First-principles data

F at the Σ7 (321)[-111] symmetric tilt grain boundary in fcc Rh, substituting on the most compressed Rh site, one solute atom per 0.81 nm² by r2SCAN meta-GGA (remark: this method missed its lab check) => impurity segregation energy with respect to the substitutional position in bulk Rh (negative = attractive) -0.18 eV